Computed values

Formula & Symmetry & System & Method & Remark & Result \\
\hline
PbHfO$_{4}$ & No. 13 & - & r2SCAN & - & ΔE$_{f}$ -2.36 eV per atom \\
AlSi$_{29}$C$_{29}$N & No. 8 & - & r2SCAN & - & E$_{hull}$ (compound itself excluded from the hull) 20 meV atom⁻¹; cohesive energy (E$_{coh}$) 6.40 eV per atom \\
(11$\bar{2}$1)-oriented GaAl$_{2}$N$_{3}$ surface & No. 156 & - & r2SCAN & may be polar & surface formation energy 2.66 J/m^2 \\
La3TaSe3S4 & P63 & (13-40) surface & r2SCAN & - & surface formation energy 0.55 J/m^2 \\
Ba5Sr2O5(O2)2 & I4/mmm & - & HSEsol & - & ε$_{∞}$ 3.55; min ω$_{opt}$(Γ) 37 cm⁻¹; highest Γ-point phonon frequency including LO–TO splitting 1025 cm⁻¹ \\
Sr$_{2}$LaAl$_{3}$Sn$_{2}$O$_{12}$ & No. 142 & neutral O vacancy (V$_\text{O}$) & r2SCAN+rVV10 & - & change in total supercell magnetisation on introducing a vacancy 0.00 μB \\
K$_{3}$Gd$_{3}$O$_{5}$NH & No. 8 & - & HSE06 & - & theoretical band gap 4.42 eV \\
Y$_{7}$AlSi$_{8}$O$_{28}$ & No. 5 & - & PBE0 & - & theoretical band gap 7.26 eV \\
AgCu$_{9}$Be$_{5}$Si$_{5}$Te$_{20}$ & No. 82 & - & r2SCAN+rVV10 & - & G 31 GPa; Young's modulus 81 GPa \\
Co$_{2}$Pd$_{2}$Pt & No. 139 & - & r2SCAN & - & E(lowest non-FM order) − E(FM) 30 meV per magnetic atom \\
CaFe$_{2}$Al$_{8}$Si$_{2}$ & No. 63 & - & r2SCAN & - & bulk modulus K 116 GPa \\
NiPdAu$_{5}$CdIn & No. 1 & - & r2SCAN & - & V/N 17.0 Å^3/atom \\